## Ba3Sc3Ge2SbO14 [P321]
DD-r2SCANH+SOC results
computed electronic band gap: 6.72 eV

## Cu2 Ge1 Hg1 Se2 Te2 [Fmm2], +1.6% isotropic strain within the (010) plane
HSE06 hybrid DFT results
remark: doubtful
computed minimum direct band gap: 0.369 eV

## Li1 Na1 S2 Zn1 [P3m1]
AM05 results
ΔE_f: -1.01 eV atom⁻¹

## Mn1 Se4 Te2 W2 [P3m1]
r2SCAN meta-GGA results
remark: not the ground state
net spin moment: 0.33 μB per atom

## Ba2 O5 Sc2 [C2/m]
r2SCAN meta-GGA results
minimum optical phonon frequency ω_min at the Γ point (imaginary modes negative): 83.38 cm-1
one-third of the trace of the high-frequency dielectric tensor: 3.858
direction-averaged n(0): 1.964

## As1 Bi1 Mg2 Rb2 [P4mm]
GGA-PBEsol results
orientationally averaged effective hole mass (harmonic average): 0.448 m_e
arithmetic mean of the Voigt and Reuss shear moduli: 14.67 GPa
polycrystalline Young's modulus (Hill): 36.03 GPa
stiffness matrix element C11: 53.99 GPa
stiffness matrix element C12: 7.48 GPa

## Pd2AlGa [P4/mmm]
r2SCAN meta-GGA results
mean atomic volume: 14.3 Å³/atom

## Ir1 Na1 Te2 [P63/mmc], ε_biax = +1.5% in the (0001) plane, all other strains zero
GLLB-SC results
computed electronic band gap: 0.89 eV